Computed values

compound; symmetry; system; method; remark; mean atomic volume [Å^3/atom]
trigonal W2CrTe4Se2; P3m1; -; rev-vdW-DF2; -; 24.5
hexagonal Sc2TiO; P63/mmc; -; DFT (LDA); -; 15.0
AgTlO2; R-3m; -; SevenNet-l3i5 (machine-learned potential); -; 17.1
trigonal In4Ga2Se5S; P3m1; under 8 GPa; rev-vdW-DF2; -; 23.3
HfZrIr2Co2In2; P-4m2; -2.4% biaxial strain in the (001) plane; DFT (LDA); doubtful; 15.6
TaRuCoGa; F-43m; -2% biaxial strain in the (111) plane; PET-OMat-S (machine-learned potential); -; 13.9
Li2MgNi3H9; P-3m1; +1.5% biaxial strain in the (0001) plane; DFT-r2SCAN; -; 7.0
orthorhombic Sn4N; Cmce; -; DFT-r2SCAN; -; 22.8